Q: What does r²SCAN give for BaSrRu2O6 (space group P63/mmc)?
A: The density of states within about 0.4 eV of the Fermi energy is 0.580 states/eV per atom.

Task: estimate the r2SCAN+rVV10 result for Zr3TaC2 (space group C2/m).
Answer: density of states within about 0.4 eV of the Fermi energy 0.556 states/eV per atom